First-principles data

Calculations on AlH3(N(CH3)3) adsorbed on Ir(111) precovered with 3.1 acac per nm² (1.61 nm² cell, acac: acetylacetonate) with optB88-vdW//rev-vdW-DF2 (remark: the same calculation in rev-vdW-DF2 missed its lab check on clean surfaces; a bond is so stretched that an adsorbate may be little more than its pieces; the layer rearranges into a higher form than its reference, and a lower one may exist; an adsorbed state may be short-lived; it may split as it lands; the layer has a lower arrangement that the search missed; the search may have missed a lower arrangement of the layer; the clean surface's cell may differ in width) yield a change in adsorption energy from the clean surface (positive if weaker) of 0.95 eV.
Calculations on the Si-Zr pair (Si_{La}–Zr_{La}) in hexagonal La2O3 in P-3m1 (charge +2, C1 but nearly Cs symmetry, local vibrational mode: the highest of 4 found about its light atoms, mainly a stretch of O-Si) with PBEsol at r²SCAN's lattice (remark: its lab check passed, but had no case like this) yield a harmonic wavenumber of 858 cm-1.
With HSE06 hybrid DFT, we obtain for a Ga vacancy with added 3 H near the interface of Al2O3 on As-terminated In0.5Ga0.5As(001) (5.4 Å into the In0.5Ga0.5As from interface 1, the upper As-terminated (001) face of In0.5Ga0.5As against Al2O3) (remark: one site in one model) a net spin moment (charge state +1) of 1 μB and a largest Hirshfeld spin of one atom, on As (charge state +1) of 0.46 μB.
Calculations on the gas-phase reaction AlMeCl2(NHMe2) → AlMeCl2 + HNMe2 with a collision-limit estimate on ωB97M(2)//PBE0-D3(BJ) (remark: not checked against measurements) yield a log10 of an upper bound on the high-pressure rate constant in s⁻¹ (200 °C) of 1.9, a log10 of an upper bound on the high-pressure rate constant in s⁻¹ (300 °C) of 4.8 and a log10 of an upper bound on the high-pressure rate constant in s⁻¹ (400 °C) of 6.9.
With transition-state theory on rev-vdW-DF2//r²SCAN+rVV10, we obtain for the etch step (*O)3SiCl + HCl(g) + H2O(g) → (*O)2SiCl2 + *OH + H2O(g) (HCl breaking the Si-O back bond, with H2O as the proton's relay) on α-cristobalite SiO2(101) at a single-silanol coverage of 4.9 groups/nm² (1.63 nm² cell) (remark: r2SCAN+rVV10 missed its lab check on barriers; a higher saddle may lie on the way; a lower path may exist; a proton is already shared or passed in the adsorbed state) a log10 of the rate constant of crossing the barrier in s⁻¹ (from the adsorbed state, 25 °C) of -22.1, a log10 of the rate constant of crossing the barrier in s⁻¹ (from the adsorbed state, 250 °C) of -6.8 and a log10 of the rate constant of crossing the barrier in s⁻¹ (from the adsorbed state, 600 °C) of 1.4.
Calculations on Co(EtCp)2 adsorbed on Si-terminated CoSi2(111) precovered with 5.4 Cl per nm² (1.49 nm² cell) with RPBE//rev-vdW-DF2 (remark: the same calculation in rev-vdW-DF2 missed its lab check on clean surfaces; includes a transfer of charge that depends on the cell, and is probably overstated) yield an adsorption energy (negative if bound) of -1.55 eV and a change in adsorption energy from the clean surface (positive if weaker) of -0.98 eV.
With harmonic transition-state theory on optB88-vdW//rev-vdW-DF2, we obtain for NiCl2* + H* → NiCl* + HCl* over the Al/Ni-terminated (110) face of NiAl at an initial H coverage of 12.8 nm⁻² (0.94 nm² cell) (remark: the same calculation in rev-vdW-DF2 missed its lab check on clean surfaces' barriers; the layer rearranges into a higher form than its reference, and a lower one may exist) a log10 of the forward rate constant in s⁻¹ (200 °C, per site at unit coverages) of 3.4, a log10 of the forward rate constant in s⁻¹ (300 °C, per site at unit coverages) of 5.4, a log10 of the forward rate constant in s⁻¹ (400 °C, per site at unit coverages) of 6.8 and a log10 of the backward rate constant in s⁻¹ (300 °C, per site at unit coverages) of 11.7.
Calculations on a short-circuited W(110)/Hf0.5Zr0.5O2(001)/W(110) capacitor with a polar Pca2_1 film (8 cation planes thick, ordered alloy, bcc W strained to fit the film, abrupt single-domain model, polarization counted from cubic fluorite, with Ti in place of the metal of the electrode's first plane at its top interface) with spin-polarized r²SCAN+rVV10 on geometries relaxed without spin (remark: not checked against measurements) yield an energy difference between the polarities (polarized up minus down) of 0.90 J/m².